ilmenite-type MgSiO3, Be substitutional on Si, 1 in 14 by r2SCAN meta-GGA => substitution energy 6.04 eV
CaAl4O7 [C2/c], Ge substituting for O (site 1 of 4), 1 in 28 by r2SCAN+D3(BJ) => substitution energy 9.64 eV
InAl3P2Sb2 [Cmm2], Ge substituting for Sb, 1 in 8 by r2SCAN+SOC (remark: doubtful: it includes the strain energy of another functional's geometry) => substitution energy 0.86 eV
ScHf3Al8 [Cm], Ga substitutional on Al (site 2 of 4), 1 in 24 by DFT (PBEsol) => substitution energy -0.06 eV